Formula  Symmetry  Functional  Minimum distance from Co to any other atom [Å]
Co3MnLi4O8  P2/m, no. 10  DFT (PBE)  1.939